First-principles data

* CeGaSbO6 [P312, No. 149]: HSE calculated band gap 3.39 eV
* Lu(OH)2Cl [P21/m, No. 11]: r2SCAN+rVV10 calculated band gap 5.32 eV
* Cs2BrClF2 [Cmmm, No. 65]: DD-r2SCANH with spin-orbit coupling calculated band gap 6.01 eV
* LiNb2O4Br3 [Cmm2]: r2SCAN+rVV10 calculated band gap 0.54 eV